Calculated properties

rhombohedral In₃B₄N₄P₃ (#160) / MS-B86bl (remark: doubtful: it includes the strain energy of another functional's geometry) / formation energy: 0.25 eV/atom
trigonal Hg₃Cd₅S₇Se (#156) / GGA-PBEsol / formation energy: -0.44 eV/atom
TiPd3SiGe (P-6m2) / MACE-MPA-0 (machine-learned potential) / formation energy: -0.43 eV/atom
δ-WO₃ / DFT-LDA (remark: doubtful: it includes the strain energy of another functional's geometry) / formation energy: -2.62 eV/atom; vs lab value: formation enthalpy -843 kJ/mol, or -2.18 eV/atom (triclinic)
Au4AgSb (C2/m) / r²SCAN / formation energy: 0.04 eV/atom
monoclinic Cu₂GeS₃ (#8), Cm ordered phase / DFT-LDA / formation energy: -0.40 eV/atom; vs lab value: Cu2GeS3 (Cc): formation enthalpy -226 kJ/mol (298 K, EMF)
orthorhombic MnPt₂ (#62) / SevenNet-l3i5 (machine-learned potential) / formation energy: -0.34 eV/atom
Ga4N2PAs (Pmm2) / rev-vdW-DF2 / formation energy: 0.15 eV/atom